Simulation summary

Task: estimate the PBEsol result for the niobium aluminum antimonide Nb6AlSb (space group Pm-3) (1/1 superlattice).
Answer: E_f -0.3 eV per atom

Q: What does PET-OMat-S (machine-learned potential) give for Sr2Zn2In4SnPb (space group P4mm) (1 + 1 superlattice)?
A: The E_f is -0.3 eV per atom.

Task: estimate the PBEsol result for Nb2Ta2AlGa (space group P-6m2) (1 + 1 superlattice).
Answer: cell volume per atom 17 Å^3/atom

Q: What does LDA give for the calcium tin sulfide CaSn2S3 (space group P-3m1)?
A: The E_f is -1.1 eV per atom.

Q: What does PBEsol give for Sc2Rh4Ni2BC (space group P4/mmm) (2/2 superlattice)?
A: The cell volume per atom is 13 Å^3/atom.

Q: What does r2SCAN give for BaCaAg4 intermetallic (space group Pmma) (2/2 superlattice)?
A: The mean interatomic distance between calcium and its 12 nearest neighbouring atoms is 3.362 angstrom.

Q: What does PBEsol give for the lutetium bismuth oxide LuBiO4 (space group C2/c)?
A: The ΘD (elastic) is 345.9 K.

Q: What does r²SCAN+D3(BJ) give for a 2D form of NbSeTe (two monolayers stacked with a 180° twist, selenium over hollow sites)?
A: The near-Fermi-level density of states (DOS, window half-width ≈ 0.2 eV) is 0.970 states/eV per atom and the bilayer E_bind per unit area is 0.457 J m-2.